Calculated properties

| formula | symmetry | functional | absorption of a small sphere in water (400 to 700 nm) [μm²/μm³] | absorption of a small sphere in water (700 to 1350 nm) [μm²/μm³] |
|---|---|---|---|---|
| Zr3Ag5 | P4/mmm | DFT (r2SCAN) | 17 | 3.8 |